Computed values

At the PBE+D3(BJ) level, the (11-20) surface of Hg2SeTe (P3m1) (4.4 Å film) (remark: doubtful: it includes the strain energy of another functional's geometry) shows a specific surface energy of 0.23 J/m2.

At the DFT-LDA level, the (11-20) surface of HfTaN2 (P-6m2) (4.5 Å film) shows a specific surface energy of 2.95 J/m2.

According to DFT-LDA, the (110) surface of PtCoGeSi (P4mm) (9.3 Å film) (remark: doubtful: it includes the strain energy of another functional's geometry) has a specific surface energy of 1.13 J/m2.

According to DFT (PBE), a (1 1 0)-oriented Rb₂NiF₆ surface (Fm3̄m) (11.9 Å thick layer) (remark: doubtful: it includes the strain energy of another functional's geometry) has a specific surface energy of 0.19 J/m2.

According to SevenNet-l3i5 (machine-learned potential), a (0 1 0)-oriented YScInN₃ surface (Imm2) (4.7 Å thick layer) has a specific surface energy of 0.78 J/m2.

According to DFT (PBE), the (11-20) surface of Na2PdC2 (P-3m1) (8.9 Å film) (remark: doubtful: it includes the strain energy of another functional's geometry) has a specific surface energy of 0.41 J/m2.

At the revPBE+D3(BJ) level, a (1 0 1)-oriented Bi₂O₂Se surface (I4/mmm) (7.4 Å thick layer) (remark: doubtful: it includes the strain energy of another functional's geometry) shows a specific surface energy of 1.03 J/m2.

According to DFT (PBE), a (0 1 0)-oriented marcasite-type FeSe₂ surface (Pnnm) (8.7 Å thick layer) (remark: doubtful) has a specific surface energy of 0.94 J/m2.

According to DFT (PBE), the (110) surface of SrCaPBr (P4/mmm) (9.2 Å film) (remark: doubtful: it includes the strain energy of another functional's geometry) has a specific surface energy of 0.27 J/m2.

According to AM05, the (001) surface of rock-salt TiN (Fm-3m) (10.5 Å film) (remark: doubtful: it includes the strain energy of another functional's geometry) has a specific surface energy of 1.46 J/m2.

According to MACE-MPA-0 (machine-learned potential), a (0 0 1)-oriented RuCo surface (P2/m) (12.7 Å thick layer) has a specific surface energy of 2.13 J/m2.

According to r2SCAN meta-GGA, a (1 0 0)-oriented Ag₂HgSiTe₄ surface (I4̄2m) (6.3 Å thick layer) has a specific surface energy of 0.33 J/m2.

At the revPBE level, a (0 1 0)-oriented BaAu₂PbO₄ surface (C2/m) (7.6 Å thick layer) (remark: doubtful: it includes the strain energy of another functional's geometry) shows a specific surface energy of 0.33 J/m2.

At the DFT (PBE) level, a (1 0 0)-oriented NbTiO₄ surface (I4̄m2) (7.8 Å thick layer) (remark: doubtful: it includes the strain energy of another functional's geometry) shows a specific surface energy of 0.53 J/m2.

According to RPBE, a (1 1 0)-oriented ZrSiO₄ surface (I4₁/amd) (7.1 Å thick layer) (remark: doubtful: it includes the strain energy of another functional's geometry) has a specific surface energy of 1.00 J/m2.

At the DFT (PBEsol) level, a (1 1 0)-oriented FeCoB surface (Fmmm) (5.3 Å thick layer) shows a specific surface energy of 3.05 J/m2.